| Crystal | Space group | Functional | Remark | Energy of mixing from Sc3RhNi2Ge3 and Sc3RhNi2Si3 in the Amm2 structure [meV/atom] |
|---|---|---|---|---|
| Sc3RhNi2SiGe2 | Amm2, orthorhombic | MS0 | doubtful: it includes the strain energy of another functional's geometry | -11.46 |